Computed values

## rhombohedral TiNbRu4Al2 (R-3m), neutral B interstitial defect, 32-atom simulation cell
DFT-PBE results
displacement d_max of the most displaced host atom: 0.482 angstrom

## fluorite-type AuGa2
SevenNet-l3i5 (machine-learned potential) results
compression modulus: 69 GPa